{"formula": "LaCeIr2Ga6 intermetallic", "sg": "Amm2", "xc": "PET-OMat-S (machine-learned potential)", "formation enthalpy [eV per atom]": -0.64}
{"formula": "Sc10Sb3Te3", "sg": "P-62m", "case": "Bi substituting for Sc (BiSc) (next to 3 Sb, 2 Sc and 3 Te), 1 in 20", "xc": "HSE06", "energy of substitution [eV]": 1.94}
{"formula": "YTaN2O", "sg": "Ima2", "xc": "MACE-MPA-0+D3(BJ) (machine-learned potential)", "volume [Å³ per atom]": 12.5}
{"formula": "niobium tungsten sulfide (NbWS4)", "sg": "R3m", "case": "neutral W on the Nb site (WNb) (site 2 of 2), 36-atom cell", "xc": "GFN1-xTB (tight binding)", "density of states within about 0.4 eV of the Fermi energy [states/eV per atom]": 0.481}
{"formula": "TiPtSe3Te", "sg": "P3m1", "case": "neutral interstitial H (H(i)), 24-atom cell", "xc": "r²SCAN+D3(BJ)", "density of states within about 0.4 eV of the Fermi energy [states/eV per atom]": 0.460}
{"formula": "TaAu4 intermetallic", "sg": "C2/m", "case": "neutral interstitial H (H(i)), 30-atom cell", "xc": "PBEsol", "density of states within about 0.4 eV of the Fermi energy [states/eV per atom]": 0.593}
{"formula": "Be2La2O5", "sg": "C2/c", "case": "F substituting for O (site 3 of 4), 1 in 20", "xc": "r2SCAN", "unit-cell edge length a [Å]": 7.538, "b-axis lattice constant [Å]": 7.379, "c-axis lattice parameter [Å]": 7.448, "mean dopant-site bond length (CN = 2) [Å]": 1.854, "volume change per atom [%]": 0.661}
{"formula": "InCr4CoSe8", "sg": "I-4m2", "case": "As substituting for Se (next to 3 Cr and 1 In), 1 in 16", "xc": "r2SCAN", "density of states within about 0.4 eV of the Fermi energy [states/eV per atom]": 0.235, "spin polarization ratio near the Fermi energy [%]": 90.13, "cell spin magnetic moment [Bohr magnetons]": 18.93, "largest local spin magnetic moment μ_spin [Bohr magnetons]": 3.120}
{"formula": "NbTi2SiC4(11-20) slab", "sg": "P3m1", "case": "6.5 Å film", "xc": "rMS-RPBEl", "density of states within about 0.2 eV of the Fermi energy [states/eV per atom]": 0.382}
{"formula": "SrGa2Al6", "sg": "P4/mmm", "case": "neutral Al vacancy (site 3 of 3), 36-atom cell", "xc": "WC", "remark": "doubtful", "density of states within about 0.4 eV of the Fermi energy [states/eV per atom]": 0.402}
{"formula": "Cr2RhN", "sg": "P-6m2", "case": "neutral N-on-Cr antisite, 36-atom cell, from the pure elements", "xc": "PBEsol", "E_f [eV]": 3.49}
{"formula": "InAl3PAs3", "sg": "P3m1", "case": "neutral interstitial H (H(i)), 48-atom cell", "xc": "r2SCAN", "largest host-atom relaxation distance [Å]": 0.485}
{"formula": "Nb5Mo3 intermetallic", "sg": "P4/mmm", "xc": "SevenNet-0 (machine-learned potential)", "C44 [GPa]": 20.31, "Poisson's ratio (Voigt–Reuss–Hill average)": 0.442, "aggregate compressional wave velocity VP [km/s]": 5.280, "polycrystalline shear wave velocity [km/s]": 1.700, "Debye temperature ΘD from the average sound velocity [K]": 222.5}
{"formula": "W3GeSi5", "sg": "Fmm2", "case": "neutral Ge on the W site (GeW) (next to 3 Ge and 7 Si), 27-atom cell, from the pure elements", "xc": "HSE06", "remark": "doubtful: it includes the strain energy of another functional's geometry", "E_f [eV]": 5.45}
{"formula": "FeSeS(001) slab", "sg": "P2_13", "case": "5.5 Å film", "xc": "LDA", "VBM depth below vacuum [eV]": 5.06}
{"formula": "CrSeI", "sg": "P21/m", "case": "sheet, 1 layer", "xc": "LDA", "electron affinity (EA) [eV]": 4.64}
{"formula": "MoAl5 intermetallic", "sg": "R-3c", "case": "As substituting for Al (AsAl) (next to 9 Al and 3 Mo), 1 in 40", "xc": "r2SCAN", "density of states within about 0.4 eV of the Fermi energy [states/eV per atom]": 0.275}
{"formula": "Mg14NiSn intermetallic", "sg": "P-6m2", "case": "neutral Ni on the Mg site (NiMg) (next to 10 Mg, 1 Ni and 1 Sn), 32-atom cell, from the pure elements", "xc": "MACE-MPA-0 (machine-learned potential)", "E_f [eV]": 0.21}
{"formula": "Ge2Si", "sg": "P1", "case": "P substituting for Ge (PGe) (site 2 of 8), 1 in 16", "xc": "rev-vdW-DF2", "calculated energy separation between the highest filled and lowest empty states [eV]": 0.000}
{"formula": "BaBe2ZnB2O6F2", "sg": "P-3", "case": "neutral F vacancy (VF), 42-atom cell", "xc": "B3LYP", "calculated largest energy gap near the Fermi level [eV]": 4.555, "calculated energy separation between the highest filled and lowest empty states [eV]": 2.074, "cell spin magnetic moment [Bohr magnetons]": 1, "largest local spin magnetic moment μ_spin [Bohr magnetons]": 0.103}
{"formula": "MnAl intermetallic", "case": "slab cut parallel to the (100) plane, about 8 Å thick (on the ordered crystal's own axes)", "xc": "PBEsol+DMFT", "largest long-lived d-shell local moment in the paramagnetic state [Bohr magnetons]": 2.815, "largest instantaneous d-shell moment m_inst [Bohr magnetons]": 3.147}
{"formula": "MgInAl intermetallic", "sg": "I4mm", "case": "neutral Al on the Mg site (AlMg), 27-atom cell, from the pure elements", "xc": "PBEsol", "remark": "doubtful", "E_f [eV]": 0.36}
{"formula": "barium calcium cadmium arsenide (BaCaCdAs2)", "sg": "Cmc2_1", "case": "La substituting for Ba (LaBa), 1 in 6", "xc": "r2SCAN", "remark": "doubtful", "energy of substitution [eV]": 0.66}
{"formula": "Zr3MoW intermetallic", "sg": "Cmcm", "xc": "r2SCAN", "volume [Å³ per atom]": 19.8}